wurtzite ZnO (space group P63mc), In on Zn's site next to a vacancy of Zn, charge 0, spin 1/2, about C1 symmetry, nucleus: Zn with 4 O at 1.96 to 1.98 Å, 4.8 Å from the atom with the most spin by r2SCAN on HSE06 geometries -> eQV_zz/h (⁶⁷Zn) -1.96 MHz, N↑ − N↓ in the atom's Voronoi cell 0.003 electrons
InGaZnO$_{4}$ (indium gallium zinc oxide) (space group P2/m), Li-for-Zn substitution, Ga and Zn ordered in rows, charge +1, spin 1, about C1 symmetry, nucleus: Zn with 4 O at 1.94 to 1.98 Å, 2.54 Å from the atom with the most spin by HSE06 -> eQV_zz/h (⁶⁷Zn) -7.03 MHz, nuclear quadrupole coupling asymmetry η 0.35, N↑ − N↓ in the atom's Voronoi cell 0.007 electrons, integrated s spin density inside the atomic PAW sphere -0.004 electrons, net p-electron spin within the atom's projector augmented-wave sphere -0.005 electrons, d-orbital spin population in the atom's PAW sphere 0.018 electrons